First-principles data

Crystal; Space group; Method; Result
TiTaNb2W4; C2/m; BEEF-vdW; density of states within about 0.2 eV of the Fermi energy 1.034 states/eV per atom
hexagonal Rh3Ga; No. 194; PBEsol; "density of states within about 0.2 eV of the Fermi energy 0.803 states/eV per atom; GH 64.12 GPa; modulus of elasticity (Hill average) 177.0 GPa; elastic modulus C11 368.3 GPa; elastic modulus C12 203.0 GPa; elastic modulus C13 160.0 GPa"